Calculated properties

PbSi₃Ge₄ (space group P3m1) / DFT-LDA (remark: doubtful: it includes the strain energy of another functional's geometry) / energy of formation: 0.15 eV/atom